formula  space group  case  measured  method  remark  result
ordered In0.5Ga0.5Se0.25Te0.75  Fmm2, no. 42  at 1.5 gigapascals  -  PBE  -  longest Ga bond length in the first coordination shell 2.678 Å; volumetric change -6.100 %
PtHg2  P4/mmm, no. 123  -  -  PBEsol  -  lowest optical-branch frequency at the BZ center (negative for an imaginary mode) 51.81 cm⁻¹
TiVSi2  Pmmm, no. 47  -  -  rSCAN  doubtful  ⟨vF⟩ 3.906 10⁵ m/s
Mg2Cd4S5Se  P3m1, no. 156  -  -  PET-OMat-S (machine-learned potential)  -  enthalpy of formation -0.88 eV/atom
TlBe2BO3F2  R32, no. 155  -  -  PBEsol  -  calculated smallest direct gap 4.718 eV
ordered W0.5Mo0.5  Cmmm, no. 65  -  -  PBE  -  lattice parameter along the a axis 3.167 Å; b-axis lattice constant 4.488 Å; lattice parameter c 4.488 Å; density ρ 14.57 g/cm³; average nearest-neighbor distance 2.746 Å
CoPtNi2Si4  Pm, no. 6  -1.2% (001) biaxial strain  -  GFN1-xTB (tight binding)  doubtful: it relaxed to a cell whose proportions differ from the given one's by over 8%  energy relative to the unstrained structure 2.307 meV/atom; mean in-plane stress (negative in compression) -2.155 GPa
Ti3CN2  Immm, no. 71  -1.2% (010) biaxial strain  -  r2SCAN  -  lattice parameter along the a axis 2.981 Å; b-axis lattice constant 4.284 Å; lattice parameter c 8.969 Å; density ρ 5.325 g/cm³; average nearest-neighbor distance 2.101 Å; minimum distance from C to its nearest neighbors 2.097 Å
titanium(IV) oxide  Fd-3m, no. 227  ε_biax = +2.25% in the (001) plane, all other strains zero  unstrained TiO2 (phase not stated): refractive index 2.72 (powder, at 589 nm, pigment); unstrained TiO2 (rutile, P42/mnm): electronic permittivity 7.37 (weighted mean over directions), size of the birefringence 0.287 (mean value)  PBE  -  mean clamped-ion dielectric constant 3.213; directionally averaged long-wavelength refractive index 1.792; ne − no -0.022
Se5S  P1, no. 1  +2% [001] uniaxial strain  -  HSE06@PBE  -  calculated band gap 1.72 eV
Ca3SnTi2O9  Cmmm, no. 65  -  -  MACE-MPA-0 (machine-learned potential)  -  enthalpy of formation -2.89 eV/atom
HfZr3O8  P1  +1.5% uniaxial strain along [001]  -  HSE06@PBE  -  calculated smallest direct gap 5.716 eV